FeGa3La (P63/mmc) was studied in PBE, where its net spin moment equals 0.40 μB/atom.

Fe3Ni5Zn2 (P4/mmm) (-1.5% equibiaxial strain in (001)) was studied in PBE, where its net spin moment equals 1.00 μB/atom.

Within PBE+U, Cr2K2MnO7 (P21) is found to have a net spin moment of 0.00 μB/atom.

CNi8O (P4/mmm) (under uniaxial strain of +3% in the [001] direction) was studied in PBEsol, where its net spin moment equals 0.25 μB/atom.

FeO6Sb2V (R3) was studied in PBEsol (remark: not the ground state; doubtful), where its net spin moment equals 0.54 μB/atom.

Within PBE, Co4LuY (F-43m) (under uniaxial strain of -1% in the [110] direction) is found to have a net spin moment of 0.62 μB/atom.

Mn4Se3Te (Pmm2) (under uniaxial strain of -1.2% in the [100] direction) was studied in LDA, where its net spin moment equals 0.00 μB/atom.

Within PBE+D3(BJ), SSe3V2 (P3m1) is found to have a net spin moment of 0.28 μB/atom.

Within WC, Al2Co (P-3m1) (under an applied pressure of 4 GPa) is found to have a net spin moment of 0.11 μB/atom.

Within r2SCAN, EuO2Sr (Pm) is found to have a net spin moment of 1.75 μB/atom.

MnFePd3Ni3 (Amm2) (-1.5% biaxial strain in the (001) plane) was studied in PBEsol, where its net spin moment equals 1.19 μB/atom.

Co5Pd (Amm2) (+3% biaxial strain in the (001) plane, other dimensions held) was studied in PBEsol, where its net spin moment equals 1.48 μB/atom.

MnCuZnAl (P4mm) (at 8 GPa) was studied in PBEsol, where its net spin moment equals 0.56 μB/atom.

cementite-type tricobalt carbide (under uniaxial strain of -2.4% in the [100] direction) was studied in LDA, where its net spin moment equals 0.76 μB/atom.

Within PBE, Co2NiS2Sn2 (C2/m) (-2.25% biaxial strain parallel to (001), zero out-of-plane strain) is found to have a net spin moment of 0.14 μB/atom.

Within AM05, CoPd (R-3m) (-2.25% biaxial strain parallel to (0001), zero out-of-plane strain) (remark: not the ground state) is found to have a net spin moment of 0.00 μB/atom. Experiment gives unstrained CoPd (Fm-3m) a saturation moment per atom of 1.16 μB (extrapolated to 0 K and infinite field, magnetic induction).

Within SCAN, CrSe2V (C2/m) (+2% equibiaxial strain in (001)) is found to have a net spin moment of 0.00 μB/atom.

Within PBEsol, PtNi (R-3m) (on the lattice of PtCu) is found to have a net spin moment of 0.49 μB/atom. Experimentally, unstrained PtNi (disordered, Fm-3m) has a saturation moment per atom of 0.25 μB (disordered, vibrating sample magnetometer).

Within PBE+U, CsGe3VO9 (P-6c2) is found to have a net spin moment of 0.00 μB/atom.

γ-nickel orthosilicate (ferromagnetically ordered) was studied in WC, where its net spin moment equals 0.57 μB/atom.

zincochromite (zinc chromite) was studied in optB86b-vdW+U (remark: not the ground state), where its net spin moment equals 0.86 μB/atom.

Within PBE+U, Fe2GaInO6 (P-3m1) (ferromagnetically ordered) is found to have a net spin moment of 1.00 μB/atom.

MnNi (Amm2) (+3% uniaxial deformation along [010], cell otherwise fixed) was studied in PBEsol, where its net spin moment equals 0.00 μB/atom.

Within PBEsol, CoAg (P-6m2) (-1.2% uniaxial strain along [11-20]) is found to have a net spin moment of 0.84 μB/atom.

Within WC, PdMnSb (I-4m2) (on the lattice of CuMnSb) is found to have a net spin moment of 0.00 μB/atom. Measurements on unstrained PdMnSb (C1b, F-43m) find a saturation moment per atom of 1.32 μB.

Within LDA (VWN), CdFeO2 (P4/mmm) is found to have a net spin moment of 0.79 μB/atom.

Within PBE+D3(BJ), nickel phosphorus trisulfide (C2/m) (under uniaxial strain of +2% in the [100] direction) (remark: not the ground state) is found to have a net spin moment of 0.38 μB/atom.

Ge6Mn3Nb3Y (P6mm) (-1.6% equibiaxial strain in (0001)) was studied in r2SCAN, where its net spin moment equals 0.52 μB/atom.

CdMnSSe (R3m) (-1% biaxial strain in the (0001) plane) was studied in PBEsol, where its net spin moment equals 0.00 μB/atom.

MoN2Nb (P4/mmm) (at the lattice parameters of ZrNbN2) was studied in LDA (VWN), where its net spin moment equals 0.00 μB/atom.

A nanosheet of S4VZr was studied in PBEsol, where its net spin moment equals 0.17 μB/atom.

Nb2FePt3 (R-3m) (on the lattice of Hf2FePt3) was studied in PBEsol, where its net spin moment equals 0.50 μB/atom.